r²SCAN predicts that antimony on the tellurium site (site 2 of 4) in Cd5Hg3Se2Te6 in Pmm2, #25 (1 of 12 replaced) has a calculated gap between filled and empty levels of 0.000 eV.
DD-PBE0 gives the neutral zinc vacancy in Zn2TiO4 in Fd-3m, #227 (28 atoms/cell) a calculated gap between filled and empty levels of 0.000 eV, a net spin moment of the cell of 2 μB and a largest spin moment on one atom of 0.195 μB.